In2PI in P3m1, No. 156, at 6 GPa by DFT-LDA → calculated band gap 0.00 eV
K3Re2OBr10 in I4/mmm, No. 139 by DFT (PBE) → formation energy -1.10 eV/atom